Calculated properties

Pd₂CuAu [P4/mmm, tetragonal] by EAM (force field) -> wavenumber of the lowest-lying optical phonon at the Brillouin zone centre (negative if imaginary) 84.57 cm⁻¹
Li₄Sr₃SnGeN₆ [Cm, monoclinic] by r2SCAN -> wavenumber of the lowest-lying optical phonon at the Brillouin zone centre (negative if imaginary) 48.08 cm⁻¹, mean electronic dielectric constant ε_∞ 5.207, mean long-wavelength refractive index 2.282
CaOs₂As₂ [I4/mmm, tetragonal] by PBEsol -> wavenumber of the lowest-lying optical phonon at the Brillouin zone centre (negative if imaginary) 91.83 cm⁻¹, phonon-induced electrical resistivity parallel to the basal plane at 300 K 45.26 μΩ-cm, ρ_ph(300 K) along c 25.46 μΩ-cm, electron-phonon coupling parameter 0.376, conduction-electron mean free path at 300 K 6.338 nm
15R-silicon carbide, (11-20)-plane biaxial strain: -0.8% by MACE-MPA-0 (machine-learned potential) -> wavenumber of the lowest-lying optical phonon at the Brillouin zone centre (negative if imaginary) 156.9 cm⁻¹
silver carbonate [P2₁/m, monoclinic], (010)-plane biaxial strain: +0.75% by PET-OMat-S+D3(BJ) (machine-learned potential) -> wavenumber of the lowest-lying optical phonon at the Brillouin zone centre (negative if imaginary) 16.32 cm⁻¹
Sn6S3SeTe2 [C2/m] by PET-OMat-S (machine-learned potential) -> wavenumber of the lowest-lying optical phonon at the Brillouin zone centre (negative if imaginary) -61.01 cm⁻¹
cesium aluminum molybdate [P-3m1, trigonal] by r2SCAN -> wavenumber of the lowest-lying optical phonon at the Brillouin zone centre (negative if imaginary) -41.29 cm⁻¹
Zr₃NiO [Cmcm, orthorhombic], (001)-plane biaxial strain: +2% by PBEsol -> wavenumber of the lowest-lying optical phonon at the Brillouin zone centre (negative if imaginary) 85.34 cm⁻¹
Au₂ZnGa₂ [P-3m1, trigonal] by HSE12s -> wavenumber of the lowest-lying optical phonon at the Brillouin zone centre (negative if imaginary) 50.71 cm⁻¹
Li7TaO6 [R3] by r2SCAN -> wavenumber of the lowest-lying optical phonon at the Brillouin zone centre (negative if imaginary) 188.5 cm⁻¹, mean electronic dielectric constant ε_∞ 3.236, mean long-wavelength refractive index 1.799, Δn (n_e − n_o) 0.039
K₄H₃F [I4/mmm, tetragonal], at a pressure of 1.5 GPa by r2SCAN -> wavenumber of the lowest-lying optical phonon at the Brillouin zone centre (negative if imaginary) 85.02 cm⁻¹, mean electronic dielectric constant ε_∞ 2.448, mean long-wavelength refractive index 1.565, Δn (n_e − n_o) -0.002
Co₂Ni₃Ag [P4/mmm, tetragonal], (001)-plane biaxial strain: -0.75% by r2SCAN -> wavenumber of the lowest-lying optical phonon at the Brillouin zone centre (negative if imaginary) 83.62 cm⁻¹